HSE06 gives a complex of the oxygen vacancy and a substitutional fluorine impurity at the oxygen site in rutile SnO2 (space group P4_2/mnm) (in the lowest-energy configuration along its migration path) (remark: the pair may not be bound; a rival form or path lies close; not checked against measurements) a lowest principal elastic dipole moment at charge +3 and E_F = E_v (positive sign: defect expands the lattice) of -13.1 eV, an intermediate principal component of the defect elastic dipole in charge state +3, Fermi energy at the valence-band maximum, positive for a defect that expands the host of 9.6 eV and a highest elastic dipole principal value for the defect with charge +3, Fermi level at the top of the valence band (expansion positive) of 17.0 eV.

HSE06 gives a beryllium interstitial defect in beta-Si3N4 (in the lowest-energy configuration along its migration path) (remark: a rival form or path lies close; not checked against measurements) a lowest principal elastic dipole moment at charge +2 and E_F = E_v (positive sign: defect expands the lattice) of 3.2 eV, an intermediate principal component of the defect elastic dipole in charge state +2, Fermi energy at the valence-band maximum, positive for a defect that expands the host of 10.0 eV and a highest elastic dipole principal value for the defect with charge +2, Fermi level at the top of the valence band (expansion positive) of 10.5 eV.

r²SCAN predicts that a complex of a hydrogen interstitial defect and a hydrogen interstitial defect in GaAs (global-minimum configuration found for each charge state) has a minimum principal component of the elastic dipole tensor for q = 0 (positive = expansive) of 2.4 eV, a second-largest principal component of the elastic dipole tensor for charge state 0 (positive if the defect expands the lattice) of 3.0 eV and a maximum eigenvalue of the elastic dipole tensor P_ij for q = 0 (positive = expansive) of 3.0 eV.

DD-r2SCAN gives a substitutional arsenic impurity at the aluminum site in alpha-Al2O3 (space group R-3c) (global-minimum configuration found for each charge state) (remark: the supercell may bias an open shell's anisotropy; not checked against measurements) a lowest principal elastic dipole moment at charge -1 and E_F = E_v (positive sign: defect expands the lattice) of 10.6 eV, an intermediate principal component of the defect elastic dipole in charge state -1, Fermi energy at the valence-band maximum, positive for a defect that expands the host of 28.1 eV and a highest elastic dipole principal value for the defect with charge -1, Fermi level at the top of the valence band (expansion positive) of 28.1 eV.

HSE06 predicts that an oxygen divacancy in MgO (global-minimum configuration found for each charge state) (remark: the supercell may bias an open shell's anisotropy; not checked against measurements) has a lowest principal elastic dipole moment at charge +1 and E_F = E_v (positive sign: defect expands the lattice) of 3.8 eV, an intermediate principal component of the defect elastic dipole in charge state +1, Fermi energy at the valence-band maximum, positive for a defect that expands the host of 4.8 eV and a highest elastic dipole principal value for the defect with charge +1, Fermi level at the top of the valence band (expansion positive) of 5.4 eV.

HSEsol gives a substitutional lead impurity at the zirconium site in baddeleyite (ZrO2) (global-minimum configuration found for each charge state) (remark: not checked against measurements) a lowest principal elastic dipole moment at charge -2 and E_F = E_v (positive sign: defect expands the lattice) of 14.4 eV, an intermediate principal component of the defect elastic dipole in charge state -2, Fermi energy at the valence-band maximum, positive for a defect that expands the host of 20.3 eV and a highest elastic dipole principal value for the defect with charge -2, Fermi level at the top of the valence band (expansion positive) of 28.2 eV.

GGA-PBEsol predicts that a substitutional lithium impurity at the nickel site in orthorhombic NiSi (space group Pnma) (remark: not checked against measurements) has a lowest eigenvalue of the elastic dipole tensor (positive for lattice expansion) of 2.2 eV, an intermediate eigenvalue of the elastic dipole tensor (positive for lattice expansion) of 3.1 eV and an elastic dipole tensor, max. principal value (> 0 for expansion) of 3.2 eV.

HSEsol predicts that a hafnium interstitial in monoclinic HfO2 (space group P2_1/c) (global-minimum configuration found for each charge state) (remark: the supercell may bias an open shell's anisotropy; not checked against measurements) has a lowest principal elastic dipole moment at charge +3 and E_F = E_v (positive sign: defect expands the lattice) of 12.0 eV, an intermediate principal component of the defect elastic dipole in charge state +3, Fermi energy at the valence-band maximum, positive for a defect that expands the host of 23.5 eV and a highest elastic dipole principal value for the defect with charge +3, Fermi level at the top of the valence band (expansion positive) of 29.6 eV.

DD-r2SCAN predicts that a complex of a hydrogen interstitial defect and a single vacancy in Si (global-minimum configuration found for each charge state) has a minimum principal component of the elastic dipole tensor for q = 0 (positive = expansive) of -17.7 eV, a second-largest principal component of the elastic dipole tensor for charge state 0 (positive if the defect expands the lattice) of -1.4 eV and a maximum eigenvalue of the elastic dipole tensor P_ij for q = 0 (positive = expansive) of 3.5 eV.

HSE06 predicts that C on N's site next to Ge on Al's site in wurtzite AlN (space group P63mc) (in its lowest form at each charge) (remark: not checked against measurements) has a lowest principal elastic dipole moment at charge +1 and E_F = E_v (positive sign: defect expands the lattice) of 2.9 eV, an intermediate principal component of the defect elastic dipole in charge state +1, Fermi energy at the valence-band maximum, positive for a defect that expands the host of 4.0 eV and a highest elastic dipole principal value for the defect with charge +1, Fermi level at the top of the valence band (expansion positive) of 9.3 eV.

DD-r2SCAN predicts that a complex of a substitutional nitrogen impurity at the oxygen site and a substitutional nitrogen impurity at the oxygen site in hexagonal La2O3 (space group P-3m1) (global-minimum configuration found for each charge state) (remark: the pair may not be bound; not checked against measurements) has a lowest principal elastic dipole moment at charge -2 and E_F = E_v (positive sign: defect expands the lattice) of 2.9 eV, an intermediate principal component of the defect elastic dipole in charge state -2, Fermi energy at the valence-band maximum, positive for a defect that expands the host of 10.0 eV and a highest elastic dipole principal value for the defect with charge -2, Fermi level at the top of the valence band (expansion positive) of 10.3 eV.

HSE06 gives a complex of a hydrogen interstitial defect and a substitutional nitrogen impurity at the oxygen site in quartz (SiO2) (space group P3_221) (global-minimum configuration found for each charge state) (remark: not checked against measurements) a minimum principal component of the elastic dipole tensor for q = 0 (positive = expansive) of -0.4 eV, a second-largest principal component of the elastic dipole tensor for charge state 0 (positive if the defect expands the lattice) of 0.3 eV and a maximum eigenvalue of the elastic dipole tensor P_ij for q = 0 (positive = expansive) of 3.6 eV.

r²SCAN gives a copper interstitial defect in rutile GeO2 (in the lowest-energy configuration along its migration path) (remark: the supercell may bias an open shell's anisotropy; not checked against measurements) a lowest principal elastic dipole moment at charge +2 and E_F = E_v (positive sign: defect expands the lattice) of 10.8 eV, an intermediate principal component of the defect elastic dipole in charge state +2, Fermi energy at the valence-band maximum, positive for a defect that expands the host of 21.6 eV and a highest elastic dipole principal value for the defect with charge +2, Fermi level at the top of the valence band (expansion positive) of 29.6 eV.

HSE06 gives a boron interstitial defect in cubic Sc2O3 (space group Ia-3) (in the lowest-energy configuration along its migration path) (remark: a rival form or path lies close; not checked against measurements) a lowest principal elastic dipole moment at charge +3 and E_F = E_v (positive sign: defect expands the lattice) of 9.9 eV, an intermediate principal component of the defect elastic dipole in charge state +3, Fermi energy at the valence-band maximum, positive for a defect that expands the host of 14.1 eV and a highest elastic dipole principal value for the defect with charge +3, Fermi level at the top of the valence band (expansion positive) of 16.4 eV.

HSE06 predicts that a hydrogen interstitial defect in GaN (in the lowest-energy configuration along its migration path) (remark: a rival form or path lies close; not checked against measurements) has a lowest principal elastic dipole moment at charge +1 and E_F = E_v (positive sign: defect expands the lattice) of 8.1 eV, an intermediate principal component of the defect elastic dipole in charge state +1, Fermi energy at the valence-band maximum, positive for a defect that expands the host of 8.1 eV and a highest elastic dipole principal value for the defect with charge +1, Fermi level at the top of the valence band (expansion positive) of 9.9 eV.

GGA-PBEsol gives a substitutional sulfur impurity at the aluminum site in C16 Al2Cu (remark: not checked against measurements) a lowest eigenvalue of the elastic dipole tensor (positive for lattice expansion) of -2.2 eV, an intermediate eigenvalue of the elastic dipole tensor (positive for lattice expansion) of -1.4 eV and an elastic dipole tensor, max. principal value (> 0 for expansion) of 3.3 eV.